| compound | space group | system | functional | remark | result |
|---|---|---|---|---|---|
| AlV2O4 | I41/amd | V 2p3/2 core level | r²SCAN+U | - | electron binding energy with the Fermi level taken as zero 514.66 eV |
| Sn2Se3 | Cc | - | r²SCAN+rVV10 | without LO-TO splitting | maximum zone-center phonon frequency (no LO-TO splitting) 245 1/cm |